Task: estimate the HSE result for the F_{i}-Pt_{Si} complex in Si-I (net spin 0 μB at charge +1 and 1 μB at charge 0, in a metastable form at charge +1) (remark: such energies were too low in their lab check).
Answer: vertical emission energy if radiative (electron capture at charge +1) 0.44 eV, vertical photoionization energy (electron release from charge 0) 0.67 eV, vertical emission energy if radiative (hole capture at charge 0) 0.47 eV and vertical photoionization energy (hole release from charge +1) 0.71 eV

Task: estimate the DD-r2SCAN result for a V_{Al} center in theta-Al2O3 [C2/m] (on the Al site with 4 O neighbours at a mean 1.77 Å, net spin 2 μB at charge -1 and 1 μB at charge -2, in a metastable form at charge -2) (remark: such values missed their lab check).
Answer: vertical emission energy if radiative (electron capture at charge -1) 3.34 eV, vertical photoionization energy (electron release from charge -2) 6.53 eV, vertical emission energy if radiative (hole capture at charge -2) 2.12 eV and vertical photoionization energy (hole release from charge -1) 5.31 eV

Q: What does HSE give for a Pt_{C} center in diamond (C) (net spin 0 μB at charge 0 and 1 μB at charge -1, in a metastable form at charge -1) (remark: the spin is unsure; such energies were too low in their lab check)?
A: The vertical emission energy if radiative (electron capture at charge 0) is 1.20 eV, the vertical photoionization energy (electron release from charge -1) is 1.50 eV, the vertical emission energy if radiative (hole capture at charge -1) is 3.79 eV and the vertical photoionization energy (hole release from charge 0) is 4.09 eV.

Q: What does HSE give for Bi on Ti's site in anatase TiO2 [I41/amd] (net spin 1 μB at charge 0 and 0 μB at charge -1) (remark: one charge is never the lowest (negative U); such energies were too low in their lab check)?
A: The vertical emission energy if radiative (electron capture at charge 0) is 0.41 eV and the vertical photoionization energy (electron release from charge -1) is 2.24 eV.

Q: What does HSE give for interstitial Si in 3C-SiC [F-43m] (net spin 1 μB at charge +3 and 2 μB at charge +2) (remark: the spin is unsure; depends on the cell's size; such energies were too low in their lab check)?
A: The vertical emission energy if radiative (electron capture at charge +3) is 0.38 eV, the vertical photoionization energy (electron release from charge +2) is 0.63 eV, the vertical emission energy if radiative (hole capture at charge +2) is 1.59 eV and the vertical photoionization energy (hole release from charge +3) is 1.85 eV.

Q: What does HSE give for the S_{N}-Li_{Ga} complex in wurtzite GaN (net spin 1 μB at charge 0 and 0 μB at charge -1) (remark: such energies were too low in their lab check)?
A: The vertical emission energy if radiative (electron capture at charge 0) is 1.70 eV and the vertical photoionization energy (hole release from charge 0) is 1.52 eV.

Task: estimate the DD-r2SCAN result for a Fe_{La} center in hexagonal La2O3 [P-3m1] (net spin 6 μB at charge +1 and 5 μB at charge 0) (remark: the host also self-traps holes; such values missed their lab check).
Answer: vertical emission energy if radiative (hole capture at charge 0) 0.18 eV and vertical photoionization energy (hole release from charge +1) 2.42 eV

Q: What does r²SCAN give for Mg on Hf's site next to a vacancy of O in monoclinic HfO2 [P21/c] (on the O site with 3 Hf neighbours at a mean 2.08 Å, net spin 1 μB at charge -1 and 0 μB at charge -2, in a metastable form at charge -2) (remark: the host also self-traps holes; such energies were too low in their lab check)?
A: The vertical emission energy if radiative (hole capture at charge -2) is 3.37 eV.

Task: estimate the HSE result for a Mg_{Sc} center in cubic O3Sc2 [Ia-3] (on the Sc site with 6 O neighbours at a mean 2.12 Å, net spin 1 μB at charge 0 and 0 μB at charge -1, in a metastable form at charge 0) (remark: the same atoms are lower as another defect; such energies were too low in their lab check).
Answer: vertical emission energy if radiative (electron capture at charge 0) 3.67 eV and vertical photoionization energy (hole release from charge 0) 2.04 eV

Q: What does r²SCAN give for Cr on B's site in BN [F-43m] (net spin 3 μB at charge 0 and 4 μB at charge -1) (remark: such energies were too low in their lab check)?
A: The vertical emission energy if radiative (electron capture at charge 0) is 0.59 eV, the vertical photoionization energy (electron release from charge -1) is 1.61 eV, the vertical emission energy if radiative (hole capture at charge -1) is 3.38 eV and the vertical photoionization energy (hole release from charge 0) is 4.40 eV.

Q: What does HSE give for the V_{Ga}-C_{As} complex in zinc-blende AsGa [F-43m] (net spin 1 μB at charge -1 and 2 μB at charge -2, in a metastable form at charge -1) (remark: may be a broken-symmetry spin state; the pair isn't bound at some charges; such energies were too low in their lab check)?
A: The vertical emission energy if radiative (electron capture at charge -1) is 0.80 eV and the vertical photoionization energy (hole release from charge -1) is 0.55 eV.

Q: What does DD-r2SCAN give for a Ba_{Zr} center in baddeleyite (O2Zr) (net spin 1 μB at charge -1 and 0 μB at charge -2) (remark: one charge is never the lowest (negative U); the host also self-traps holes; such values missed their lab check)?
A: The vertical emission energy if radiative (hole capture at charge -2) is 0.57 eV and the vertical photoionization energy (hole release from charge -1) is 3.54 eV.

Q: What does DD-r2SCAN give for the H_{i}-V_{O} complex in α-quartz O2Si [P3_221] (net spin 1 μB at charge 0 and 0 μB at charge -1, in a metastable form at charge 0) (remark: one charge is never the lowest (negative U); such values missed their lab check)?
A: The vertical emission energy if radiative (electron capture at charge 0) is 0.69 eV, the vertical photoionization energy (electron release from charge -1) is 5.94 eV, the vertical emission energy if radiative (hole capture at charge -1) is 4.64 eV and the vertical photoionization energy (hole release from charge 0) is 9.89 eV.

Q: What does HISS give for the V_{Al}-Ga_{Al} complex in wurtzite AlN (net spin 2 μB at charge -1 and 1 μB at charge -2) (remark: such values missed their lab check)?
A: The vertical emission energy if radiative (electron capture at charge -1) is 2.85 eV, the vertical photoionization energy (electron release from charge -2) is 4.62 eV, the vertical emission energy if radiative (hole capture at charge -2) is 2.00 eV and the vertical photoionization energy (hole release from charge -1) is 3.77 eV.

Task: estimate the HSE result for S on O's site in HfZrO4 [Pc] (on the O site with 2 Hf + 1 Zr neighbours at a mean 2.11 Å, net spin 1 μB at charge +3 and 0 μB at charge +2, in a metastable form at charge +3) (remark: one charge is never the lowest (negative U); such energies were too low in their lab check).
Answer: vertical emission energy if radiative (electron capture at charge +3) 3.82 eV

Q: What does HSE give for Sn on In's site next to a vacancy of In in bixbyite In2O3 [Ia-3] (on the In site with 6 O neighbours at a mean 2.18 Å and the In site with 6 O neighbours at a mean 2.19 Å, net spin 1 μB at charge +1 and 0 μB at charge 0) (remark: one charge is never the lowest (negative U); a lower electronic state was found; the host also self-traps holes; such energies were too low in their lab check)?
A: The vertical emission energy if radiative (hole capture at charge 0) is 0.48 eV.

Task: estimate the HSE result for the V_{O}-Sn_{Ga} complex in beta-Ga2O3 (on the Ga site with 4 O neighbours at a mean 1.84 Å and the O site with 3 Ga neighbours at a mean 1.91 Å, net spin 1 μB at charge +2 and 0 μB at charge +1, in a metastable form at charge +2) (remark: one charge is never the lowest (negative U); the pair isn't bound at some charges; such energies were too low in their lab check).
Answer: vertical emission energy if radiative (electron capture at charge +2) 2.04 eV and vertical photoionization energy (electron release from charge +1) 4.02 eV

Q: What does HSE give for the Si_{N}-Al_{Si} complex in beta-N4Si3 (on the N site with 3 Si neighbours at a mean 1.73 Å, net spin 1 μB at charge +3 and 0 μB at charge +2, in a metastable form at charge +2) (remark: one charge is never the lowest (negative U); such energies were too low in their lab check)?
A: The vertical emission energy if radiative (electron capture at charge +3) is 3.92 eV and the vertical photoionization energy (hole release from charge +3) is 1.85 eV.

Q: What does DD-r2SCAN give for a S_{O} center in α-quartz GeO2 (net spin 0 μB at charge +2 and 1 μB at charge +1, in a metastable form at charge +1) (remark: it has rearranged away from the named sites; the same atoms are lower as another defect; such values missed their lab check)?
A: The vertical emission energy if radiative (electron capture at charge +2) is 1.75 eV, the vertical photoionization energy (electron release from charge +1) is 5.57 eV, the vertical emission energy if radiative (hole capture at charge +1) is 2.26 eV and the vertical photoionization energy (hole release from charge +2) is 6.08 eV.

Task: estimate the r²SCAN result for a C_{O} center in MgO [Fm-3m] (net spin 1 μB at charge +3 and 2 μB at charge +2, in a metastable form at charge +3) (remark: it has rearranged away from the named sites; one charge is never the lowest (negative U); such energies were too low in their lab check).
Answer: vertical emission energy if radiative (electron capture at charge +3) 2.88 eV and vertical photoionization energy (hole release from charge +3) 2.81 eV

Task: estimate the r²SCAN result for a Pb_{Cd} center in cubic CdTe (net spin 1 μB at charge +1 and 0 μB at charge 0) (remark: such energies were too low in their lab check).
Answer: vertical emission energy if radiative (electron capture at charge +1) 0.72 eV, vertical photoionization energy (electron release from charge 0) 1.09 eV, vertical emission energy if radiative (hole capture at charge 0) 0.08 eV and vertical photoionization energy (hole release from charge +1) 0.45 eV